V-Fe-Rh compound V$_{6}$FeRh in Pm$\bar{3}$, cubic | DFT (r2SCAN) | ΔE$_{f}$: -0.2 eV atom⁻¹
potassium cobalt selenide KCo$_{2}$Se$_{2}$ in I4/mmm, tetragonal | DFT (r2SCAN) | ΔE$_{f}$: -0.6 eV atom⁻¹
manganese iron oxide MnFeO$_{2}$ in C2/m, monoclinic, gap: HSE06, wavelength: 589, thickness: 500 | an independent-particle absorption spectrum (r2SCAN+U, shifted to HSE06's gap) | calculated offset of the absorption edge above E$_{g}$: 1.40 eV | polarization-dependent absorption edge shift: 0.43 eV | α at λ = 589 nm: 0.00 per μm | maximum theoretical power conversion efficiency (PCE) of a solar absorber layer 500 nm thick: 1.8 % | n(589 nm): 2.24 | optical birefringence at 589 nm: 0.030
Np-Ga compound NpGa$_{2}$ in I4$_{1}$/amd, tetragonal | DFT (r2SCAN) | ΔE$_{f}$: -0.5 eV atom⁻¹
rubidium europium tantalum oxide RbEuTa$_{2}$O$_{7}$ in P4/mmm, tetragonal | DFT (r2SCAN) | ρ: 7.11 g/cm³ | energy above the convex hull of competing phases: 54 meV atom⁻¹ | cohesive energy per atom: 6.54 eV atom⁻¹ | electronic DOS g(E$_{F}$): 0.16 per eV per atom
Li-Au-Bi compound Li$_{2}$AuBi in F$\bar{4}$3m, cubic | r2SCAN+rVV10 | ρ: 9.25 g/cm³ | energy above the convex hull of competing phases: 15 meV atom⁻¹ | cohesive energy per atom: 2.85 eV atom⁻¹ | electronic DOS g(E$_{F}$): 0.10 per eV per atom
SrBe$_{2}$(PO$_{4}$)$_{2}$ in P321, trigonal | DFT (r2SCAN) | average volume per atom: 12 Å³ per atom
CsAsBr$_{6}$ in R$\bar{3}$, rhombohedral | DFT (r2SCAN) | total magnetic moment per atom: 0.0 μB/atom
ordered Sn$_{0.5}$Ge$_{0.5}$S in Pmc2$_{1}$, orthorhombic | G0W0@r2SCAN | lowest direct QP gap from one-shot GW starting from r2SCAN: 2.12 eV | energy of the minimum direct gap above E$_{g}$ in r²SCAN-based G₀W₀: 0.48 eV
indium zirconium bromide In$_{2}$ZrBr$_{6}$ in Fm$\bar{3}$m, cubic | r2SCAN+rVV10 | average volume per atom: 32 Å³ per atom
Mn3O8 in P-3 | r2SCAN+U | ρ: 3.34 g/cm³ | energy above the convex hull of competing phases: 371 meV atom⁻¹ | electronic DOS g(E$_{F}$): 0.15 per eV per atom
lithium magnesium manganese hydride LiMg$_{3}$Mn$_{2}$H$_{12}$ in R$\bar{3}$m, rhombohedral | DFT (r2SCAN) (remark: the magnetic order is undecided) | maximum local magnetic moment: 1.27 Bohr magnetons | magnetic polarization J: 0.17 T | modulus of the electron spin polarization P(E$_{F}$): 100 % | E(lowest non-FM order) − E(FM): -2.1 meV per magnetic atom